Computed values

Crystal; Space group; System; Theory; Net spin on all the Hf atoms [electrons]; Net spin on all the O atoms [electrons]; Net spin on all the Sc atoms [electrons]; Net spin on all the W atoms [electrons]
monoclinic HfO₂; P2₁/c, no. 14; defect pair of a Sc dopant on a Hf site and a W dopant on a Hf site, defect charge 0, electron spin 1/2, point symmetry ~C1; PBEsol on HSE06 geometries; 0.06; 0.25; 0.00; 0.69